{"formula": "V7S8", "sg": "P-1", "xc": "HSE", "calculated band gap [eV]": 1.39}
{"formula": "Y6Pt7Zn", "sg": "R-3", "xc": "r²SCAN", "calculated band gap [eV]": 0.00}
{"formula": "Ga4TeSe3", "sg": "P3m1", "xc": "HSE", "calculated band gap [eV]": 1.40}
{"formula": "Sb2O5 (antimony pentoxide)", "sg": "Pnn2", "xc": "HSE", "calculated band gap [eV]": 2.66, "lab value": "Sb2O5 (phase not stated): band gap = 3.0 eV (anodic passive film on the metal)"}
{"formula": "Cd3InSbTe3", "sg": "R3m", "xc": "HSE", "calculated band gap [eV]": 0.99}
{"formula": "TcSbAs23Te23Se24", "sg": "P1", "xc": "r²SCAN+rVV10", "calculated band gap [eV]": 0.47}
{"formula": "GdSc22AlTe12S24", "sg": "Pmm2", "xc": "HSE", "calculated band gap [eV]": 1.55}
{"formula": "Cs11TlBi4O12", "sg": "R3", "xc": "HSE", "calculated band gap [eV]": 3.59}